Computed values

Within DFT-LDA, Mg-substituted polar orthorhombic Hf0.5Zr0.5O2 with Mg on 3.12% of cation sites and 1.56% of the O sites vacant to compensate it (ε = +1% (biaxial), (111) film, Zr16Hf15MgO63 SQS supercell, uniform P reversal, oxygen moving across the cation planes via a Pbcm structure) (remark: not checked against measurements) is found to have an energy barrier for polarization reversal of 151.5 meV per formula unit, an energy difference between the reversed and initial states at fixed dopant positions of -0.3 meV per formula unit and a spontaneous polarization Ps (half the switched charge along c) of 67.2 μC/cm².